{"compound": "Sr4In3Ge", "space_group": "Amm2", "method": "r2SCAN", "mass density [g cm⁻³]": 4.64, "energy above the convex hull of competing phases [meV atom⁻¹]": 12, "cohesive energy per atom [eV per atom]": 2.89, "density of states at the Fermi level [per eV per atom]": 0.10}